{"compound": "TiCu4S4", "space_group": "I-42m", "method": "r2SCAN+rVV10", "remark": "without LO-TO splitting", "top optical phonon [cm⁻¹]": 448}
{"compound": "LaMoCrB6", "space_group": "Imm2", "method": "r2SCAN meta-GGA", "largest atomic moment [μB]": 1.30, "magnetisation [T]": 0.00, "size of the spin polarisation at Fermi level [%]": 0.0, "lead of parallel spins over the best other order [meV per magnetic atom]": -12}